Simulation summary

bare buckled-dimer Si(100)-p(2×2) + Br (6.8 nm⁻²), recoil ejection of Br from the surface, outward normal impulse on an outermost bromine atom bound to 1 surface silicon atom, 1.18 nm² simulation cell at 0 K | r2SCAN molecular dynamics (remark: not checked against measurements) | outward kinetic energy left to the Br once it has escaped (estimated after a recoil of 4.868 eV): 0.16 eV | outward kinetic energy left to the Br once it has escaped (estimated after a recoil of 5.238 eV): 0.67 eV